1. F3 K1 Rb2 (C2/c, No. 15): PBE+D3(BJ) (remark: doubtful: it includes the strain energy of another functional's geometry) energy of mixing from KF and RbF in the Fm-3m structure 5.872 meV/atom